Calculated properties

trigonal O6SrTeZr (P312) by r²SCAN → formation energy -2.55 eV per atom